Q: What does r2SCAN give for Sc2RhIr (Fm-3m)?
A: The states at the Fermi level is 0.27 per eV per atom.